Computed values

B2Al5As5Sb2 in R3m by LDA => orientationally averaged effective hole mass (harmonic average) 0.295 m₀
NaLi7O4 in Cm by PBEsol (remark: doubtful) => orientationally averaged effective hole mass (harmonic average) 3.128 m₀